Calculated properties

clean p(2×2)-reconstructed Si(100) surface with asymmetric dimers, reaction GeCl4 → GeCl3* + Cl*, simulation cell cross-section 1.18 nm²
functional: r²SCAN+rVV10
remark: this method missed its lab check on barriers; a lower path may exist
apparent activation energy relative to the separated reactants: -0.36 eV

monoclinic HfO2, technetium substitutional on hafnium, total magnetic moment 1 μB for q = -2 and 0 μB for q = -3
functional: r²SCAN
remark: one charge is never the lowest (negative U)
configuration-coordinate difference ΔQ between the q = -2 and q = -3 equilibrium geometries: 6.87 amu^½ Å
largest single-atom relaxation between charge states -2 and -3: 0.81 angstrom

rocksalt MgO with 2 Mg replaced by Be in a supercell of 16 formula units, one quasi-random cell, (001) film at +1% biaxial strain, space group P1, pseudocubic axes a ≤ b, single domain at 0 K and fixed strain
functional: r²SCAN+rVV10 with PBEsol's Born charges and ε∞
remark: this method missed its lab check; r2SCAN+rVV10 misses the rise in permittivity seen in real (Be,Mg)O films
average static permittivity ⟨ε_s⟩: 9.99
through-thickness static relative permittivity: 8.83
ε_a(0): 10.2
ε_b(0): 11.0
static ε_r along c: 8.83

CoSi2 (space group Fm-3m), vacancy-mediated lithium diffusion, substitutional on the Si site, paired with a Si vacancy, chemical potentials limited by the elemental phases or spontaneous vacancy formation, competing compounds neglected
functional: PBEsol on r²SCAN geometries
remark: the same calculation in r2SCAN missed its lab check; an upper bound; a lower path may be missing; diffusion in real samples may be far faster
Q with thermal equilibrium vacancies (Co-rich limit): 3.16 eV
Q with thermal equilibrium vacancies (Si-rich limit): 4.03 eV

aqueous-phase reaction between HF and SiHBr(SiH3)2 forming HBr and SiHF(SiH3)2, solutes in molecular (undissociated) form, 1 M in pure water, implicit solvation only
functional: LC-ωPBE-D3(BJ)/SMD//B3LYP-D4
remark: checked against only a few measurements; the continuum hydrates HF too weakly
reaction Gibbs energy Δ_rG at 25 °C: -8.8 kJ mol⁻¹

gas-phase reaction Sn(NiPr2)4 → SnH(NiPr2)3 + iPrN=CMe2
functional: PBE0-D3(BJ)
remark: not checked against measurements
enthalpy of activation at 298 K (one step): 235.3 kJ mol⁻¹
one-step activation entropy at 298 K and 1 bar: -2 J/(mol K)

Pt2Al (space group Pmma), r2SCAN-relaxed structure, b < c < a
functional: r²SCAN + spin-orbit coupling
G/A (ballistic) across (111): 0.134 ×10¹⁵ S/m²

gaseous WCp2H, name: bis(cyclopentadienyl)hydridotungsten
functional: ωB97M-V without VV10//ωB97X-D3(BJ)
remark: not checked against measurements
rotationally averaged electronic polarisability in the static limit: 21.0 Å^3